Computed values

bare silicon (001) wafer surface, 2×1 reconstructed, reaction GeH2(g) → GeH2* (addition to dangling bonds; the Ge atom bridges the two sites) at neighbouring atoms of two dimers in one row (bare Si and bare Si), 2.36 nm² surface cell
functional: HSE06-D3(BJ)//r2SCAN+rVV10
remark: not checked against measurements; one of the step's bonds has already formed
adsorption energy before reaction (negative if bound): -3.04 eV

low-cristobalite SiO2(101) carrying 4.9 single (Q³) SiOH groups per 100 Å², reaction O-H* + SiH3(NMe2) → O-SiH3* + HNMe2 (first ligand exchange), 1.63 nm² supercell
functional: r2SCAN+rVV10
remark: not checked against measurements
adsorption energy before reaction (negative if bound): -0.73 eV
reaction energy (from the separated reactants to the separated products): -0.58 eV
reaction energy (from the separated reactants to the separated products, at the best site found): -0.65 eV
reaction energy (from the separated reactants to the adsorbed products, before desorption): -1.36 eV
desorption energy of the gaseous product: 0.78 eV